Within rev-vdW-DF2//r²SCAN+rVV10, the etch step (*O)2SiF2 + SF4(g) → (*O)SiF3 + *OSF3 (SF4 breaking the Si-O back bond; once the site has reacted with 1 HF) on amorphous SiO2 with 4.1 OH per nm² (at the Si that starts bonded to F at 1.57, F at 1.58, O at 1.59 and O at 1.61 Å, whose 1.61 Å bond breaks, 1.45 nm² cell) (remark: not checked against measurements; one patch of a glass that a learned potential made; one site of one small amorphous model; the surface is metastable, as it has a lower form) is found to have an adsorption energy before reaction (negative if bound) of -0.56 eV, a reaction energy (from the separated reactants to the product) of -0.32 eV and a reaction energy (from the separated reactants to the product, at the best site found) of -0.72 eV.
Within HSE06-D3(BJ)//r²SCAN+rVV10 with a ωB97M-V cluster correction, the etch step (*Si)2(*SiH)SiI + I2(g) → (*Si)(*SiH)SiI2 + *SiI (I2 breaking the Si-Si back bond) on Si(100)-(2×1), with one H on each dimer atom (1.18 nm² cell) (remark: not checked against measurements) is found to have an adsorption energy before reaction (negative if bound) of -0.45 eV and a reaction energy (from the separated reactants to the product) of 0.29 eV.
The etch step (*Ge)2(*GeH)GeBr + HBr(g) → (*Ge)2GeBr2 + *GeH2 (HBr breaking the Ge-Ge dimer bond) on Ge(100)-(2×1), with one H on each dimer atom (1.28 nm² cell) was studied in RPBE//r²SCAN+rVV10 (remark: not checked against measurements), where its adsorption energy before reaction (negative if bound) equals 0.05 eV, its reaction energy (from the separated reactants to the product) equals 0.67 eV and its reaction energy (from the separated reactants to the product, at the best site found) equals 0.34 eV.